Simulation summary

Crystal; Symmetry; Functional; Result
cubic CsRbTiCl₆; No. 216; SevenNet-0 (machine-learned potential); "polycrystalline P-wave velocity 2.280 km/s; transverse elastic wave velocity in the polycrystal 1.064 km/s; Θ_D (elastic) 112.9 K"
ScAgBr4; P2/m; PBE+D3(BJ); hole effective mass m_h* harmonically averaged over directions 0.998 m₀